Compound & Space group & Case & measured & Theory & Remark & Formation energy [eV per atom] \\
\hline
cubic barium difluoride & Fm-3m, cubic & starting from the CaF2 prototype & formation enthalpy = -286.5 kcal/mol & RPA@r2SCAN & - & -4.13 \\
tetragonal ZrTi2InB & P4/mmm, tetragonal & - & - & AM05 & - & -0.40 \\
hexagonal TiVGe & P-62m, hexagonal & - & - & SevenNet-0 (machine-learned potential) & - & -0.54 \\
rhombohedral Nb5V2 & R-3m, rhombohedral & - & - & HSE06 & doubtful: it includes the strain energy of another functional's geometry & 0.05 \\
trigonal PtPdTe3S & P3m1, trigonal & - & - & LDA & doubtful: it includes the strain energy of another functional's geometry & -0.32 \\
monoclinic Cd2Si2P3Bi & C2, monoclinic & - & - & LDA & - & -0.04 \\
triclinic SrCl4 & P-1, triclinic & - & - & PBEsol & - & -1.55 \\
tetragonal Ba5Sb2OTe & P4/mmm, tetragonal & - & - & LDA & - & -1.67 \\
Cs2TeO3 & P321 & - & - & MACE-MPA-0 (machine-learned potential) & - & -1.65 \\
orthorhombic SrGaAlTe2S2 & Pnc2, orthorhombic & - & - & mBEEF & - & -1.16 \\
orthorhombic La3SnN & Imm2, orthorhombic & - & - & PBEsol & - & -0.90 \\
monoclinic BaAgSi2P3 & P21/m, monoclinic & - & - & MACE-MPA-0 (machine-learned potential) & - & -0.40 \\
triclinic HfZrTiTeSe5 & P1, triclinic & - & - & MACE-MPA-0 (machine-learned potential) & doubtful: it includes the strain energy of another functional's geometry & -1.18 \\
monoclinic TiNbTaN3 & Cm, monoclinic & - & - & PET-OMAD-S (machine-learned potential) & - & -1.48 \\
orthorhombic Nb4Mo3Ru & Pmmm, orthorhombic & - & - & MACE-MPA-0 (machine-learned potential) & - & -0.19 \\
Ge4Si & R3m & - & - & r²SCAN & - & 0.01 \\